Simulation summary

## C1 Hf2 (space group P42/mnm, #136)
r²SCAN results
shear modulus: 107 GPa
Young's modulus: 269 GPa

## AgIn(SeO4)2 (space group C2/m)
r²SCAN results
shear modulus: 20 GPa
Young's modulus: 52 GPa

## Ti4Pd (space group I4/mmm)
r²SCAN results
shear modulus: 43 GPa
Young's modulus: 115 GPa

## Mg2 S3 Zn1 (space group Cc, #9)
r²SCAN+rVV10 results
shear modulus: 24 GPa
Young's modulus: 64 GPa